Calculated properties

HfZrO4 (Pc), Cr on Hf's site, polar orthorhombic phase, Hf and Zr in alternate (001) planes, charge -2, spin 2, about C1 symmetry, nucleus: Zr with 7 O at 2.05 to 2.24 Å, 3.39 Å from the atom with the most spin by HSE06 (remark: hardly checked against measurements for such a metal; the isotropic part is numerically unsure by about 3 MHz; the isotropic part lacks core polarization) -> smallest-magnitude principal value of the ⁹¹Zr hyperfine tensor -0.72 MHz, ⁹¹Zr principal hyperfine coupling constant of intermediate magnitude -0.81 MHz, ⁹¹Zr principal hyperfine coupling constant of largest magnitude -1.32 MHz
ZrSiO4 (I41/amd), La on Zr's site next to N on O's site, charge +1, spin 1/2, about C1 symmetry, nucleus: Zr with 8 O at 2.08 to 2.33 Å, 4.25 Å from the atom with the most spin by HSE06 (remark: a lower, rearranged state exists; the isotropic part is numerically unsure by about 3 MHz; the isotropic part lacks core polarization) -> smallest-magnitude principal value of the ⁹¹Zr hyperfine tensor -8.71 MHz, ⁹¹Zr principal hyperfine coupling constant of intermediate magnitude -8.76 MHz, ⁹¹Zr principal hyperfine coupling constant of largest magnitude -15.9 MHz
baddeleyite (zirconia), Al$_{\mathrm{Zr}}$-N$_{\mathrm{O}}$ complex, charge +1, spin 1/2, on the O site with 3 Zr at a mean 2.09 Å, about C1 symmetry, nucleus: Zr with 7 O at 2.01 to 2.37 Å, 2.97 Å from the atom with the most spin by HSE06 (remark: this charge is never the stable one; the isotropic part is numerically unsure by about 3 MHz; the isotropic part lacks core polarization) -> smallest-magnitude principal value of the ⁹¹Zr hyperfine tensor -2.76 MHz, ⁹¹Zr principal hyperfine coupling constant of intermediate magnitude -2.90 MHz, ⁹¹Zr principal hyperfine coupling constant of largest magnitude -7.92 MHz